DFT results

Task: estimate the r²SCAN ΔSCF on r²SCAN+rVV10 geometries result for a surface N atom (bonded to H and 2 Si; 0.3 Å below the adsorbate-free surface's top heavy atom) beside reacted AsH3 (split into AsH (on N and Si), H (on Si) and H (on N)) on β-Si3N4 (0001) surface without adsorbates (coverage 0.67 per nm²) (remark: its lab check passed, but had no case like this; the surface is metastable, as it has a lower form; other products may be lower).
Answer: N 1s binding energy (referenced to the vacuum level of the adsorbate-free surface, calibrated to one measured line) 403.59 eV, E_B(N 1s) − E_B(substrate N 1s) 0.96 eV, N 1s XPS shift due to initial-state effects, measured from the substrate's own peak 0.45 eV and N 1s final-state shift vs. the substrate line 0.51 eV

Q: What does r²SCAN ΔSCF on r²SCAN+rVV10 geometries give for an N atom (in C6H18N3Zr; bonded to 2 C and Zr; one of 2 alike) of the adsorbed product of the step O-H* + Zr(NMe2)4 → O-Zr(NMe2)3* + HNMe2 on chlorinated α-Al2O3(0001) slab with a terminal Cl density of 5.1 nm⁻² and a bridging OH density of 5.1 nm⁻² (coverage 0.73 per nm²) (remark: its lab check passed, but had no case like this; the product may have lower forms)?
A: The N 1s binding energy (referenced to the vacuum level of the adsorbate-free surface, calibrated to one measured line) is 404.91 eV.

Task: estimate the HSE06 ΔSCF on r²SCAN+rVV10 geometries result for an N atom (in a molecule with no bond to the surface; bonded to 2 C and Mo; one of 2 alike) of intact adsorbed Mo(NtBu)2(NMe2)2 on TMS-functionalized α-cristobalite SiO2(101) with 2.4 O-TMS and 2.4 OH per nm² (coverage 0.61 per nm²) (remark: its lab check passed, but had no case like this; one of several forms of this termination).
Answer: N 1s binding energy (referenced to the vacuum level of the adsorbate-free surface, calibrated to one measured line) 402.28 eV

Task: estimate the PBEsol ΔSCF on r²SCAN+rVV10 geometries result for an N atom (in C4H11N; bonded to 2 H and C, and to Si of the surface; donating 2 H bonds to Cl) of reacted tBuNH2 (bonded to the surface, from which Cl came loose) on (2×1)-reconstructed Si(100) surface with each dimer atom capped by one Cl (coverage 0.85 per nm²) (remark: other products may be lower).
Answer: N 1s binding energy (referenced to the vacuum level of the adsorbate-free surface, calibrated to one measured line) 405.86 eV

Q: What does PBEsol ΔSCF on r²SCAN+rVV10 geometries give for an N atom (bonded to C and Ta, and to Ir of the surface) of intact adsorbed Ta(NtBu)(NEt2)3 on bare (111)-oriented iridium surface (coverage 0.63 per nm²) (remark: its lab check passed, but had no case like this)?
A: The N 1s BE (vs. E_F, one-point calibration to experiment) is 397.13 eV.

Q: What does PBEsol ΔSCF on r²SCAN+rVV10 geometries give for an N atom (in C12H29N3Ta; bonded to 2 C and Ta, and to Hf of the surface) of the adsorbed product of the step O-H* + Ta(NtBu)(NEt2)3 → O-Ta(NtBu)(NEt2)2* + HNEt2 on hydroxyl-covered monoclinic HfO2(001) with a bridging OH density of 7.6 × 10¹⁴ cm⁻² (coverage 0.95 per nm²) (remark: its lab check passed, but had no case like this; the product may have lower forms)?
A: The N 1s binding energy (referenced to the vacuum level of the adsorbate-free surface, calibrated to one measured line) is 402.89 eV.

Task: estimate the PBEsol ΔSCF on r²SCAN+rVV10 geometries result for an N atom (bonded to 2 C and Hf, and to Ge of the surface; one of 2 alike) of intact adsorbed HfCp(NMe2)3 on clean (100) surface of germanium with p(2×2) ordering of buckled dimers (coverage 0.78 per nm²) (remark: its lab check passed, but had no case like this; partly dissociated, with a bond stretched by over 18%).
Answer: N 1s binding energy (referenced to the vacuum level of the adsorbate-free surface, calibrated to one measured line) 403.88 eV

Task: estimate the r²SCAN ΔSCF on r²SCAN+rVV10 geometries result for an N atom (in C6H16N2Zr; bonded to 2 C and Zr; one of 2 alike) of the adsorbed product of the step O-H* + O-Zr(NEtMe)3* → (O)2Zr(NEtMe)2* + HNEtMe (earlier: Zr(NEtMe)4 binds at O-H and loses NEtMe as HNEtMe) on InGaZnO4 (amorphous, 6.9 surface OH per nm²) (coverage 0.86 per nm²) (remark: its lab check passed, but had no case like this; one small patch, and a learned potential made the glass; the surface is metastable, as it has a lower form; the product may have lower forms).
Answer: N 1s binding energy (referenced to the vacuum level of the adsorbate-free surface, calibrated to one measured line) 402.20 eV

Task: estimate the HSE06 ΔSCF on r²SCAN+rVV10 geometries result for an N atom (bonded to 2 C and Hf, and to In of the surface; one of 2 alike) of intact adsorbed Hf(NEtMe)4 on bare bixbyite In2O3(111) (coverage 0.56 per nm²) (remark: its lab check passed, but had no case like this).
Answer: N 1s binding energy (referenced to the vacuum level of the adsorbate-free surface, calibrated to one measured line) 403.55 eV

Q: What does HSE06 ΔSCF on r²SCAN+rVV10 geometries give for an N atom (bonded to 2 C and Si, and to Zn of the surface) of intact adsorbed SiMe2(NMe2)2 on wurtzite ZnO(10-10) face after fluorination to 11.9 F atoms per nm² (coverage 0.75 per nm²) (remark: its lab check passed, but had no case like this; the surface is metastable, as it has a lower form; a bond of the surface opens)?
A: The N 1s binding energy (referenced to the vacuum level of the adsorbate-free surface, calibrated to one measured line) is 405.76 eV.

Task: estimate the r²SCAN ΔSCF on r²SCAN+rVV10 geometries result for an N atom (in C2H8NSi; bonded to 2 C and Si, and to Al of the surface) of reacted SiH3(NMe2) (split into C2H8NSi (on Al and N) and H (on Al)) on clean AlN(10-10) slab (coverage 1.08 per nm²) (remark: its lab check passed, but had no case like this; other products may be lower).
Answer: N 1s binding energy (referenced to the vacuum level of the adsorbate-free surface, calibrated to one measured line) 404.83 eV, E_B(N 1s) − E_B(substrate N 1s) 3.73 eV, N 1s XPS shift due to initial-state effects, measured from the substrate's own peak 3.01 eV and N 1s final-state shift vs. the substrate line 0.72 eV

Task: estimate the r²SCAN ΔSCF on r²SCAN+rVV10 geometries result for an N atom (in NO2; bonded to 2 O) of reacted HNO3 (split into NO2 (on Cu) and OH (on Cu)) on bare Cu(111) (coverage 1.14 per nm²) (remark: other products may be lower).
Answer: N 1s BE (vs. E_F, one-point calibration to experiment) 400.59 eV

Task: estimate the r²SCAN ΔSCF on r²SCAN+rVV10 geometries result for a surface N atom (bonded to 3 Ti, and to Zr of the adsorbate; level with the adsorbate-free surface's top heavy atom) beside the adsorbed product of the step N-H* + Zr(NMe2)4 → N-Zr(NMe2)3* + HNMe2 on (111) surface of TiN with a full NH overlayer where the next nitrogen layer would lie (coverage 1.08 per nm²) (remark: its lab check passed, but had no case like this; an idealized termination; the product may have lower forms).
Answer: N 1s BE (vs. E_F, one-point calibration to experiment) 395.88 eV, E_B(N 1s) − E_B(substrate N 1s) -1.34 eV, N 1s XPS shift due to initial-state effects, measured from the substrate's own peak -1.32 eV and N 1s final-state shift vs. the substrate line -0.02 eV

Q: What does r²SCAN ΔSCF on r²SCAN+rVV10 geometries give for an N atom (in C6H16N2Zr; bonded to 2 C and Zr; accepting an H bond from O; one of 2 alike) of the adsorbed product of the step O-H* + O-Zr(NEtMe)3* → (O)2Zr(NEtMe)2* + HNEtMe (earlier: Zr(NEtMe)4 binds at O-H and loses NEtMe as HNEtMe) on hydroxylated hexagonal La2O3(0001), with 10.0 OH per nm² (coverage 0.83 per nm²) (remark: its lab check passed, but had no case like this; one of several forms of this termination; the surface is metastable, as it has a lower form; the product may have lower forms; a little less sure, as it converged slowly)?
A: The N 1s binding energy (referenced to the vacuum level of the adsorbate-free surface, calibrated to one measured line) is 400.77 eV.

Q: What does PBEsol ΔSCF on r²SCAN+rVV10 geometries give for an N atom (bonded to 2 C and Si) of intact adsorbed SiMe2(NMe2)2 on clean InP(110) slab (coverage 0.68 per nm²) (remark: its lab check passed, but had no case like this)?
A: The N 1s binding energy (referenced to the vacuum level of the adsorbate-free surface, calibrated to one measured line) is 403.82 eV.

Task: estimate the PBEsol ΔSCF on r²SCAN+rVV10 geometries result for an N atom (bonded to 3 Si, and to Zr of the surface) of intact adsorbed trisilylamine on bare monoclinic ZrO2(-111) (coverage 0.75 per nm²) (remark: its lab check passed, but had no case like this; at best metastable, as a reacted form is lower).
Answer: N 1s binding energy (referenced to the vacuum level of the adsorbate-free surface, calibrated to one measured line) 402.56 eV

Q: What does PBEsol ΔSCF on r²SCAN+rVV10 geometries give for an N atom (bonded to 2 H, and to 2 W of the surface) of intact adsorbed NH2 on bare (110)-oriented tungsten surface (coverage 0.88 per nm²) (remark: its lab check passed, but had no case like this; at best metastable, as a reacted form is lower)?
A: The N 1s BE (vs. E_F, one-point calibration to experiment) is 398.32 eV.

Task: estimate the PBEsol ΔSCF on r²SCAN+rVV10 geometries result for a surface N atom (bonded to 4 Ga; 0.1 Å below the adsorbate-free surface's top heavy atom) beside reacted NF3 (split into N2 (with N from the slab, on Ga) and 3 × F (on Ga)) on clean GaN(10-10) slab (coverage 1.01 per nm²) (remark: its lab check passed, but had no case like this; other products may be lower).
Answer: N 1s binding energy (referenced to the vacuum level of the adsorbate-free surface, calibrated to one measured line) 401.76 eV and E_B(N 1s) − E_B(substrate N 1s) -0.32 eV

Task: estimate the RPBE ΔSCF on r²SCAN+rVV10 geometries result for an N atom (bonded to 2 H and C) of intact adsorbed aniline on bare (111)-oriented platinum surface (coverage 0.94 per nm²) (remark: its lab check passed, but had no case like this).
Answer: N 1s BE (vs. E_F, one-point calibration to experiment) 399.30 eV

Q: What does HSE06 ΔSCF give for an added N atom (bonded to 3 Si at 1.81 to 1.84 Å; 2.6 Å into the Si0.75Ge0.25 from the Si0.75Ge0.25/SiO2 interface at the channel's upper face) at N on Si's site with added H (charge 0; 3.2 Å into the Si0.75Ge0.25 from the Si0.75Ge0.25/SiO2 interface at the channel's upper face) in a stack of HfO2 with an interfacial layer of SiO2 on Si0.75Ge0.25(001) strained to match silicon (remark: atoms' shifts narrowly missed their lab check; one small model of the interface; the alloy is an ordered stand-in)?
A: The N 1s core-level energy below the Si0.75Ge0.25 valence band maximum, with one-point calibration to experiment is 397.48 eV.

Q: What does RPBE ΔSCF on r²SCAN+rVV10 geometries give for an N atom (bonded to 2 C and Ti; one of 2 alike) of intact adsorbed Ti(NMe2)4 on Mo(110) with one threefold-site O atom per two top-layer Mo atoms (2×1 periodicity) (coverage 0.89 per nm²) (remark: its lab check passed, but had no case like this; at best metastable, as a reacted form is lower)?
A: The N 1s BE (vs. E_F, one-point calibration to experiment) is 397.84 eV.

Q: What does PBEsol ΔSCF on r²SCAN+rVV10 geometries give for an N atom (bonded to H and 2 C, and to Ru of the surface; donating an H bond to O) of intact adsorbed HNEt2 on Ru(0001)-(2×2) with 0.25 ML of O in hcp sites (coverage 0.99 per nm²) (remark: its lab check passed, but had no case like this)?
A: The N 1s BE (vs. E_F, one-point calibration to experiment) is 399.35 eV.